First-principles data

PBEsol+DMFT gives orthorhombic NiPd (Pmma) (at 9 GPa) a long-time d-shell moment in the paramagnet (maximum over sites) of 0.590 μB, a largest instantaneous d-shell magnetic moment of 1.051 μB and a quasiparticle mass enhancement of 2.552.